DFT results

hydroxylated monoclinic ZrO2(-111) with 4.5 bridging OH nm⁻², reaction [C4H9S]* + Hf(NMe2)4 → NMe2* + [C4H9S]Hf(NMe2)3 (Hf(NMe2)4 = tetrakis(dimethylamido)hafnium) at a full inhibitor layer of butanethiol (bound by BuSH + OH* → C4H9S* + H2O; 3.0 per nm²), 1.33 nm² cell by HSE06-D3(BJ)//r²SCAN+rVV10 (remark: not checked against measurements; in the adsorbed product the ligand only bridges to the surface) -> ΔE_r for forming the adsorbed products from the non-interacting reactants -0.73 eV
Al(CH2CHCH2)(CH3)* dissociation into Al(CH3)* and CH2CHCH2* on the Al/Ir-terminated IrAl(110) surface by optB88-vdW//rev-vdW-DF2 (remark: this method puts whole depositions too far uphill) -> surface reaction energy ΔE, each adsorbate in its own cell -0.52 eV
reaction AlF* + H* → Al* + HF* on Al-terminated γ-TiAl(110) by rev-vdW-DF2 (remark: this method puts whole depositions too far uphill) -> surface reaction energy ΔE, each adsorbate in its own cell 2.59 eV
reaction Co(tmeda)* → Co* + tmeda* on Co(0001), tmeda: tetramethylethylenediamine by optB88-vdW//rev-vdW-DF2 (remark: this method puts whole depositions too far uphill) -> surface reaction energy ΔE, each adsorbate in its own cell 0.81 eV